Simulation summary

DFT-r2SCAN predicts that Rh3 W1(10$\bar{1}$0) (P6$_{3}$/mmc) has a vacuum work function of 4.85 eV.
DFT-HSE06 gives La1 O3 Tm1 (Pnma) a volume per atom of 14.7 A^3/atom.
DFT-r2SCAN predicts that Nb1 Pd12 Sc3 (Im$\bar{3}$m) has a formation enthalpy of -0.79 eV per atom.
DFT-HSE06 predicts that Cu2 Ge1 S2 Te1 (Cc) has a calculated minimum vertical gap between the valence and conduction bands of 0.51 eV.
r2SCAN+U gives Cr1 O6 Sb1 Zr1 (P4$_{2}$nm) a shear modulus of elasticity of 104 GPa and a Young's modulus E of 269 GPa.
HSE06, on the structure from r2SCAN, of the electrons alone, at long wavelengths predicts that KV3O7 (C2/m) has an optical anisotropy Δn of 0.665 and a refractive index (RI) of 2.205.
HSE06, on the structure from r2SCAN+U gives Co1 Mg2 Nb2 O8 (C2/c) an ε$_{∞}$ (HSE06) of 4.14.
r2SCAN+U gives SrBiMnFeO6 (R3) a volume per atom of 11.7 A^3/atom.
DFT-HSE06 gives Cu3Te2S (Cmcm) a volume per atom of 21.9 A^3/atom.
strained cells' stresses (r2SCAN) gives zinc-blende BAs a longitudinal elastic constant supplied to AMSET of 324 GPa.
r2SCAN+rVV10 predicts that Au1 In3 Pd4 (P4/mmm) has a volume per atom of 16.8 A^3/atom.
DFT-r2SCAN predicts that Ti2Mn (I4/mmm) has a density of 5.66 g/cc, a signed distance to the hull of all other phases (positive above) of 25 meV atom⁻¹, a cohesive energy of 4.26 eV per atom and a density of states at the Fermi level of 0.68 per eV per atom.
Boltzmann equation in the hybrid HSE06 predicts that melilite-type Y$_{2}$Be$_{2}$GeO$_{7}$ has a coherence fraction κ$_{C}$/κ$_{L}$ at 300 K (HSE06, BTE) of 12.00 %, a mean relative phonon linewidth at 300 K (HSE06) of 2.4 % and an average lattice thermal conductivity at 300 K from the Boltzmann transport equation (HSE06) of 4.69 W/mK.
DFT-r2SCAN gives α-quartz-type GaAsO$_{4}$ (P3$_{1}$21) a formation enthalpy of -1.63 eV per atom. In experiments on it, the formation enthalpy is -240.6 kcal/mol, or -1.739 eV/atom (298 K).
DFT-r2SCAN gives Mg1 O9 Sr3 Ta2 (P$\bar{3}$m1) a formation enthalpy of -3.32 eV per atom.
DFT-r2SCAN predicts that Ni1 Pt1 Si2 (Pmc2$_{1}$) has a volume per atom of 13.4 A^3/atom.
r2SCAN+rVV10 predicts that N1 O1 Ti3 (R3c) has a density of 5.22 g/cc, a signed distance to the hull of all other phases (positive above) of 48 meV atom⁻¹, a cohesive energy of 6.48 eV per atom and a density of states at the Fermi level of 0.57 per eV per atom.
Boltzmann equation in r2SCAN+rVV10 predicts that zinc-blende CdTe has a r2SCAN Boltzmann-transport lattice thermal conductivity anisotropy (highest/lowest direction) at 300 K of 1.00, a lattice contribution to the thermal conductivity along the least conducting axis at 300 K, calculated by solving the BTE with the r²SCAN functional of 5.39 W/mK, a mean phonon Γ/ω (r2SCAN+vdW, 300 K) of 2.7 % and an average lattice thermal conductivity at 300 K from the Boltzmann transport equation with r2SCAN of 5.39 W/mK. As measured, it has a thermal conductivity of 5.85 W/(m K) (sphalerite, 300 K).
r2SCAN+rVV10 with independent particles and HSE06's gap, at long wavelengths predicts that Cu2 Se3 Si1 Te1 Zn1 (Cm) has a static birefringence Δn (IPA) of 0.121 and a zero-frequency IPA refractive index n(0) of 2.86.
DFT-r2SCAN gives Lu2 O6 W1(0 1 0) (P2$_{1}$2$_{1}$2$_{1}$) a surface energy σ of 1.09 J/m².
DFT-r2SCAN gives La2 Mg1 Ni9(10$\bar{1}$4) (R3m) a surface energy σ of 1.63 J/m².
HSE06+D3 predicts that Cd2 Hg1 S1 Se2 (Cmc2$_{1}$) has a volume per atom of 26.8 A^3/atom.
DFT-HSE06 predicts that Ga2 Mg2 Te5 (C2) has a formation enthalpy of -0.68 eV per atom.
r2SCAN+rVV10 predicts that the (11-1) surface of Bi2NiMnO6 (P21/c) has a surface energy σ of 1.26 J/m².